According to GGA-PBEsol, MoAl (Cmmm) has a bulk modulus B$_0$ of 190 GPa.
At the GGA-PBEsol level, Fe$_3$PtCo$_2$ (Cmmm) shows a bulk modulus B$_0$ of 202 GPa.
At the GGA-PBEsol level, VNi$_2$Zn (P4/mmm) shows a bulk modulus B$_0$ of 197 GPa.
At the PET-OMAD-S (machine-learned potential) level, Be3N2 (P63/mmc) shows a bulk modulus B$_0$ of 220 GPa.
At the PET-OMAD-S (machine-learned potential) level, Na$_2$PbSe$_2$ (P$\bar{3}$m1) shows a bulk modulus B$_0$ of 33 GPa.
At the PET-OMat-S (machine-learned potential) level, YZn$_3$Ga$_4$ (P4/mmm) shows a bulk modulus B$_0$ of 64 GPa.
According to DFT-LDA, Sn$_2$Pb$_2$S$_3$Se (Pmmm) has a bulk modulus B$_0$ of 66 GPa.
When PbS (Fm-3m) is measured, the bulk modulus is 62.8 GPa (rocksalt (B1)). According to GGA-PBEsol, galena (PbS) (Fm-3m) has a bulk modulus B$_0$ of 59 GPa.
At the PET-OMat-S (machine-learned potential) level, SrHfCuAs$_2$ (I$\bar{4}$m2) shows a bulk modulus B$_0$ of 58 GPa.
According to GGA-PBEsol, KLuTe2 (R-3m) has a bulk modulus B$_0$ of 31 GPa.
At the GGA-PBEsol level, MgCu$_2$S$_2$Se (I$\bar{4}$m2) shows a bulk modulus B$_0$ of 76 GPa.
According to GGA-PBEsol, RbY$_2$TlS$_4$ (P$\bar{6}$m2) has a bulk modulus B$_0$ of 49 GPa.
At the GGA-PBEsol level, VMnCd (I4mm) shows a bulk modulus B$_0$ of 156 GPa.
According to SevenNet-l3i5 (machine-learned potential), ZrAuCu$_4$ (P6/mmm) has a bulk modulus B$_0$ of 120 GPa.
At the PET-OMat-S (machine-learned potential) level, SrAu$_4$Sb (F$\bar{4}$3m) shows a bulk modulus B$_0$ of 81 GPa.
At the GGA-PBEsol level, Sc$_4$PAsBi$_2$ (P2/m) shows a bulk modulus B$_0$ of 80 GPa.
According to GGA-PBEsol, Mn$_2$IrB$_2$ (Cmmm) has a bulk modulus B$_0$ of 279 GPa.
According to EAM (force field), MgTiNi$_2$ (Fm$\bar{3}$m) has a bulk modulus B$_0$ of 131 GPa.
At the PET-MAD-S 1.6 (machine-learned potential) level, Cs$_4$Br$_2$IClF$_4$ (Amm2) shows a bulk modulus B$_0$ of 19 GPa.
According to PET-MAD-S 1.6 (machine-learned potential), CdCu$_6$Si (P$\bar{6}$m2) has a bulk modulus B$_0$ of 129 GPa.
At the HSE06+D3(BJ) level, Hg$_3$GeO$_4$ (P1) shows a bulk modulus B$_0$ of 40 GPa.
According to MACE-MPA-0 (machine-learned potential), CaNiGa$_6$ (P4/mmm) has a bulk modulus B$_0$ of 59 GPa.
At the HISS level, CuGePS (R3m) shows a bulk modulus B$_0$ of 90 GPa.
According to GGA-PBEsol, CaMg$_2$Sb$_2$O$_8$ (P$\bar{3}$) has a bulk modulus B$_0$ of 72 GPa.